Calculated properties

rhombohedral AsCdGaS (R3m, no. 160); PBEsol; elastic constant C13 39.18 GPa; elastic constant C33 127.2 GPa; elastic constant C44 24.67 GPa; Poisson's ratio (Hill average) 0.303; longitudinal speed of sound in a polycrystal 4.528 km/s; transverse speed of sound in a polycrystal 2.405 km/s
rhombohedral InLaTe2 (R3m, no. 160); PBEsol; elastic constant C13 25.28 GPa; elastic constant C33 46.81 GPa; elastic constant C44 17.86 GPa; Poisson's ratio (Hill average) 0.313; longitudinal speed of sound in a polycrystal 2.842 km/s; transverse speed of sound in a polycrystal 1.484 km/s
AgAcPb2Se4 (I4/mmm); PBEsol; elastic constant C13 23.61 GPa; elastic constant C33 107.9 GPa; elastic constant C44 11.40 GPa; Poisson's ratio (Hill average) 0.324; longitudinal speed of sound in a polycrystal 3.284 km/s; transverse speed of sound in a polycrystal 1.676 km/s
rhombohedral As2BaHf (R-3m, no. 166); rev-vdW-DF2; elastic constant C13 47.56 GPa; elastic constant C33 123.3 GPa; elastic constant C44 55.20 GPa; Poisson's ratio (Hill average) 0.247; longitudinal speed of sound in a polycrystal 4.101 km/s; transverse speed of sound in a polycrystal 2.376 km/s
rhombohedral AlIn2LuS6 (R3, no. 146); PBEsol; elastic constant C13 58.03 GPa; elastic constant C33 125.2 GPa; elastic constant C44 34.38 GPa; Poisson's ratio (Hill average) 0.325; longitudinal speed of sound in a polycrystal 5.113 km/s; transverse speed of sound in a polycrystal 2.605 km/s
rhombohedral AuCs2H (R-3m, no. 166); PBEsol; elastic constant C13 7.29 GPa; elastic constant C33 16.33 GPa; elastic constant C44 8.89 GPa; Poisson's ratio (Hill average) 0.266; longitudinal speed of sound in a polycrystal 1.753 km/s; transverse speed of sound in a polycrystal 0.990 km/s
tetragonal Mg2SiSn (I4/mmm, no. 139); PBEsol; elastic constant C13 42.34 GPa; elastic constant C33 99.14 GPa; elastic constant C44 13.36 GPa; Drude plasma energy (mean over directions) 9.052 eV; Drude plasma energy (in the basal plane) 9.739 eV; Drude plasma energy (along c) 7.489 eV
tetragonal Ga2MgNb (P4/mmm, no. 123); PBEsol; elastic constant C13 88.30 GPa; elastic constant C33 180.7 GPa; elastic constant C44 75.88 GPa; Poisson's ratio (Hill average) 0.279; longitudinal speed of sound in a polycrystal 5.335 km/s; transverse speed of sound in a polycrystal 2.954 km/s